Computed values

r2SCAN+rVV10 gives C-doped polar orthorhombic Hf0.5Zr0.5O2 (Pca2₁) with C on 6.25% of cation sites (stress-free, one quasi-random Hf15Zr15C2O64 cell, uniform polarization reversal through the tetragonal structure) (remark: the tetragonal structure is distorted) a mean anion displacement relative to the cations of 0.531 Å and a path-averaged effective charge of an anion of -1.98 e.